{"formula": "Si hopping along O-Si⁴⁺-O at a Si(001)/SiO2 interface, model A (around 16: Si-O-Si 140° and 162°)", "xc": "r2SCAN (VASP, on a learned potential's structure)", "formation energy relative to the atom in crystalline Si [eV]": 2.74, "energy change in the hop [eV]": 1.33}